Pd on W's site in amorphous W50Si20N30, mean over sites
functional: PBEsol on r2SCAN geometries
remark: not checked against measurements; a learned potential made the glass; only 1 site gave a value; sites were chosen for an easy hop of the host's atom
attractive interaction energy with a neighbouring W vacancy (negative if repulsive): 0.36 eV
ΔE_a vs W self-diffusion, vacancy hop (barrier difference − binding): -1.36 eV